First-principles data

[r2SCAN] calcium yttrium sulfide (CaY2S4) (Cmcm, orthorhombic): shear modulus = 33.9 GPa, Young's modulus = 87.4 GPa, Poisson ratio = 0.29, density = 3.45 g/cm³, hydrostatic bulk modulus = 68.5 GPa, universal anisotropy index = 0.62 [lab value: CaY2S4 (Yb3S4 type, Pnma): density 3.48 g/cm³ (low-temperature modification, X-ray)]
[r2SCAN] barium silver titanium fluoride (BaAg2TiF8) (P2/m, monoclinic): shear modulus = 13.2 GPa, Young's modulus = 35.7 GPa, Poisson ratio = 0.35, density = 4.87 g/cm³, hydrostatic bulk modulus = 33.6 GPa, universal anisotropy index = 2.9
[r2SCAN] Hf4GeC2P (P-6m2, hexagonal): shear modulus = 121 GPa, Young's modulus = 295 GPa, Poisson ratio = 0.22, density = 11.3 g/cm³, hydrostatic bulk modulus = 176 GPa, universal anisotropy index = 0.04
[r2SCAN+rVV10] strontium calcium phosphide (Sr3Ca2P3) (P63/mcm, hexagonal): shear modulus = 27.3 GPa, Young's modulus = 68.3 GPa, Poisson ratio = 0.25, density = 3.32 g/cm³, hydrostatic bulk modulus = 43.8 GPa, universal anisotropy index = 0.67
[r2SCAN] NbRhGa2 intermetallic (P4/mmm, tetragonal): shear modulus = 73.7 GPa, Young's modulus = 195 GPa, Poisson ratio = 0.32, density = 9.32 g/cm³, hydrostatic bulk modulus = 182 GPa, universal anisotropy index = 0.75
[r2SCAN] zinc phosphide (ZnP) (Pbca, orthorhombic): shear modulus = 55.0 GPa, Young's modulus = 136 GPa, Poisson ratio = 0.24, density = 4.66 g/cm³, hydrostatic bulk modulus = 85.4 GPa, universal anisotropy index = 0.16
[r2SCAN] Sc2IrPtIn4 intermetallic (Amm2, orthorhombic): shear modulus = 35.6 GPa, Young's modulus = 95.4 GPa, Poisson ratio = 0.34, density = 9.46 g/cm³, hydrostatic bulk modulus = 99.0 GPa, universal anisotropy index = 2.1
[r2SCAN] MnRhIr4 intermetallic (C2/m, monoclinic): shear modulus = 179 GPa, Young's modulus = 449 GPa, Poisson ratio = 0.25, density = 18.4 g/cm³, hydrostatic bulk modulus = 300 GPa, universal anisotropy index = 0.30
[r2SCAN+U] magnesium manganese oxide (MgMnO2) (P21/m, monoclinic): shear modulus = 94.0 GPa, Young's modulus = 236 GPa, Poisson ratio = 0.26, density = 4.55 g/cm³, hydrostatic bulk modulus = 162 GPa, universal anisotropy index = 0.17
[r2SCAN] Sr4Ta2O9 (P63/m): shear modulus = 44.4 GPa, Young's modulus = 115 GPa, Poisson ratio = 0.30, density = 6.04 g/cm³, hydrostatic bulk modulus = 91.7 GPa, universal anisotropy index = 0.17
[r2SCAN+rVV10] scandium bismuth selenide (Sc5Bi4Se) (I4/mmm, tetragonal): shear modulus = 39.7 GPa, Young's modulus = 99.9 GPa, Poisson ratio = 0.26, density = 7.42 g/cm³, hydrostatic bulk modulus = 68.6 GPa, universal anisotropy index = 0.99
[r2SCAN] Er6Mn23 (Fm-3m): shear modulus = 62.9 GPa, Young's modulus = 145 GPa, Poisson ratio = 0.15, density = 7.46 g/cm³, hydrostatic bulk modulus = 70.1 GPa, universal anisotropy index = 0.01
[r2SCAN] Ca5CuGa4 intermetallic (P4/mmm, tetragonal): shear modulus = 27.4 GPa, Young's modulus = 67.5 GPa, Poisson ratio = 0.23, density = 3.78 g/cm³, hydrostatic bulk modulus = 42.1 GPa, universal anisotropy index = 1.0
[r2SCAN+rVV10] C14H12MnNO3 (P-1, triclinic): shear modulus = 5.2 GPa, Young's modulus = 13.6 GPa, Poisson ratio = 0.31, density = 1.62 g/cm³, hydrostatic bulk modulus = 11.8 GPa, universal anisotropy index = 0.78
[r2SCAN] Zr2Ir3Al intermetallic (P63/mmc, hexagonal): shear modulus = 82.3 GPa, Young's modulus = 220 GPa, Poisson ratio = 0.33, density = 13.2 g/cm³, hydrostatic bulk modulus = 220 GPa, universal anisotropy index = 2.0
[r2SCAN+rVV10] Y2CuTe (Cmcm): shear modulus = 34.1 GPa, Young's modulus = 87.8 GPa, Poisson ratio = 0.29, density = 6.08 g/cm³, hydrostatic bulk modulus = 68.4 GPa, universal anisotropy index = 0.90